Simulation summary

We ran LAK + Boltzmann transport with a constant relaxation time on YCoSi2 (space group Cmcm) (r2SCAN structure, axes c < a < b) (remark: the same calculation in r2SCAN missed its lab check on Hall coefficients for a constant mean free path; so anisotropic that a polycrystal's value can lie far from the mean) and found that its ordinary low-field Hall coefficient RH for B ∥ a at 295 K (negative for electrons) is 2.40 ×10⁻¹⁰ m³/C, its ordinary Hall coefficient for B ∥ b and ωcτ ≪ 1 at 295 K (RH < 0 for electrons) is 0.703 ×10⁻¹⁰ m³/C, its ordinary Hall resistivity per unit field ρH/B at 295 K for weak B along c (negative for electron-like conduction) is 1.35 ×10⁻¹⁰ m³/C and its direction-averaged ordinary low-field Hall coefficient RH at 295 K (negative for electrons) is 1.49 ×10⁻¹⁰ m³/C.

We ran r2SCAN+rVV10 on the etch step (*Si)SiCl3 + *Ge-Cl → *Si-*Ge + SiCl4(g), where the two that stay were already bonded before the step (SiCl4 leaving, with a neighbour's Cl; once the site has reacted with 2 HCl) on Si0.5Ge0.5(100) 2×1 with a single Cl bonded to each dimer atom (1.22 nm² cell) (remark: this method missed its lab check on desorption; includes the strain of a crowded layer; one random arrangement of the alloy) and found that its overall reaction energy to the desorbed products is 0.53 eV and its ΔE_des of the gaseous product is 0.23 eV.

We ran HSE06-D3(BJ)//r2SCAN+rVV10 on the reaction O-SiH2(NHtBu)* + H2O → O-SiH2(OH)* + tBuNH2 (co-reactant's ligand exchange; following O-H* + SiH2(NHtBu)2 → O-SiH2(NHtBu)* + tBuNH2; the grafted Si is bonded to one O of the surface) on OH-terminated amorphous InGaZnO4 (6.9 OH/nm²) (1.16 nm² cell) (remark: not checked against measurements; one patch of a glass that a learned potential made) and found that its adsorption energy prior to reaction, negative for binding is -0.64 eV, its ΔE_rxn from the separated reactants to the separated products is -0.24 eV, its energy of reaction from isolated reactants to adsorbed products, before any product desorbs is -0.85 eV and its energy of desorption of the gaseous product is 0.60 eV.

We ran r²SCAN on a Ga atom (neighbours O at 1.79, 1.79 and 1.83 Å; nearest metal In at 2.90 Å; 2.42 Å from the defect) at an O vacancy (charge +1; the missing O was bonded to 2 Ga and 1 Zn; nearest metals Zn at 2.0 Å, Ga at 2.3 Å, Ga at 2.4 Å, Ga at 3.0 Å and In at 3.4 Å) in amorphous In-Ga-Zn oxide (In:Ga:Zn = 1:3:2) (remark: a learned potential made the glass; this form is never the stable one in HSE06) and found that its s-projected atomic spin population (PAW sphere) is 0.041 electrons, its p component of the local spin magnetization in the PAW sphere is 0.062 electrons and its local d spin magnetization in the PAW sphere is 0.017 electrons.